- otherwise H-passivated Ge(110) surface, reaction SiH2Br2(g) → SiH2Br* + Br* (dissociative adsorption) at two bonded surface atoms (bare Ge and bare Ge), 1.36 nm² cell: transition-state theory on HSE06-D3(BJ)//r2SCAN+rVV10 with a ωB97M-V cluster correction (remark: r2SCAN+rVV10 missed its lab check on barriers) log10 of the rate of crossing the barrier in s⁻¹ (from the gas at 1 Torr, per free site, 300 °C) 1.5, log10 of the rate of crossing the barrier in s⁻¹ (from the gas at 1 Torr, per free site, 400 °C) 1.4, log10 of the rate of crossing the barrier in s⁻¹ (from the gas at 1 Torr, per free site, 500 °C) 1.3, log10 of the rate constant of crossing the barrier in s⁻¹ (from the adsorbed state, 300 °C) 8.6, log10 of the rate constant of crossing the barrier in s⁻¹ (from the adsorbed state, 400 °C) 9.1, log10 of the rate constant of crossing the barrier in s⁻¹ (from the adsorbed state, 500 °C) 9.5
- α-cristobalite SiO2(101) with 4.9 single silanols per nm², reaction O-SiCl3* + H2O2 → O-SiCl2(OOH)* + HCl (co-reactant's ligand exchange; following O-H* + SiCl4 → O-SiCl3* + HCl; the grafted Si is bonded to one O of the surface), 1.63 nm² cell: transition-state theory on RPBE//r2SCAN+rVV10 (remark: r2SCAN+rVV10 missed its lab check on barriers) log10 of the rate of crossing the barrier in s⁻¹ (from the gas at 1 Torr, per free site, 100 °C) -13.4, log10 of the rate of crossing the barrier in s⁻¹ (from the gas at 1 Torr, per free site, 200 °C) -10.7, log10 of the rate of crossing the barrier in s⁻¹ (from the gas at 1 Torr, per free site, 300 °C) -8.8, log10 of the rate of crossing the barrier in s⁻¹ (from the gas at 1 Torr, per free site, 400 °C) -7.5
- β-Si$_{3}$N$_{4}$(0001) with a mixed termination of 6.0 NH and 6.0 F per nm², etch step (*N)SiF3 + HF(g) → *NH + SiF4(g) (HF breaking the last Si-N back bond; once the site has reacted with 2 HF), 1.50 nm² cell: transition-state theory on RPBE//r2SCAN+rVV10 (remark: r2SCAN+rVV10 missed its lab check on barriers) log10 of the rate of crossing the barrier in s⁻¹ (from the gas at 1 Torr, per free site, 25 °C) -16.4, log10 of the rate of crossing the barrier in s⁻¹ (from the gas at 1 Torr, per free site, 250 °C) -8.4, log10 of the rate of crossing the barrier in s⁻¹ (from the gas at 1 Torr, per free site, 600 °C) -4.1
- otherwise hydrogen-terminated Si(001) 2x1 surface, reaction GeH3SiH3(g) → GeH2SiH3* + H* (dissociative adsorption) at neighbouring atoms of two dimers in one row (bare Si and bare Si), 2.36 nm² cell: transition-state theory on HSE06-D3(BJ)//r2SCAN+rVV10 (remark: r2SCAN+rVV10 missed its lab check on barriers) log10 of the rate of crossing the barrier in s⁻¹ (from the gas at 1 Torr, per free site, 600 °C) 4.1, log10 of the rate of crossing the barrier in s⁻¹ (from the gas at 1 Torr, per free site, 800 °C) 3.7, log10 of the rate of crossing the barrier in s⁻¹ (from the gas at 1 Torr, per free site, 1000 °C) 3.4, log10 of the rate constant of crossing the barrier in s⁻¹ (from the adsorbed state, 400 °C) 11.7, log10 of the rate constant of crossing the barrier in s⁻¹ (from the adsorbed state, 600 °C) 11.9, log10 of the rate constant of crossing the barrier in s⁻¹ (from the adsorbed state, 800 °C) 12.0
- Si$_{0.5}$Ge$_{0.5}$(100)-(2×1):F (one F per dimer atom), etch step (*Ge)(*Si)(*SiF)GeF + HF(g) → (*Si)(*SiF)GeF2 + *GeH (HF breaking the Ge-Ge back bond), at the Ge that starts bonded to F at 1.75, Si at 2.40, Si at 2.47 and Ge at 2.43 Å, whose 2.43 Å bond breaks, 1.22 nm² cell: transition-state theory on r2SCAN+rVV10 (remark: this method missed its lab check on barriers; one random arrangement of the alloy) log10 of the rate of crossing the barrier in s⁻¹ (from the gas at 1 Torr, per free site, 25 °C) -15.5, log10 of the rate of crossing the barrier in s⁻¹ (from the gas at 1 Torr, per free site, 250 °C) -7.6, log10 of the rate of crossing the barrier in s⁻¹ (from the gas at 1 Torr, per free site, 600 °C) -3.3, log10 of the rate constant of crossing the barrier in s⁻¹ (from the adsorbed state, 25 °C) -14.6, log10 of the rate constant of crossing the barrier in s⁻¹ (from the adsorbed state, 250 °C) -3.0, log10 of the rate constant of crossing the barrier in s⁻¹ (from the adsorbed state, 600 °C) 3.2